1. Ti2RhPtAl2 in P-6m2, #187: r²SCAN distance between the nearest platinum and aluminum atoms 2.55 Å, distance between the nearest rhodium and aluminum atoms 2.55 Å, NN Ti–Ti separation 2.57 Å
2. Ba4CoOs2O12 in R-3m, #166: r2SCAN+U distance between the nearest osmium and oxygen atoms 1.84 Å, distance between the nearest cobalt and oxygen atoms 2.11 Å, distance between the nearest barium and oxygen atoms 2.81 Å